Calculations on bromine at the Σ9 (114)[1-10] symmetric tilt grain boundary in bcc molybdenum (solute on the Mo site 1.6 Å away from the interface plane, boundary area of 0.84 nm² per solute atom) with r²SCAN (remark: this method missed its lab check) yield a segregation energy relative to a substitutional site in bulk Mo (negative = favorable segregation) of -1.69 eV.